When CaPdCoAs2 in P-4m2 is calculated with optB88-vdW (remark: doubtful: it includes the strain energy of another functional's geometry), the formation energy is -0.55 eV per atom.

We ran GLLB-SC on SrPbTiSnO6 in R3m and found that its mean electron effective mass is 0.49 electron masses.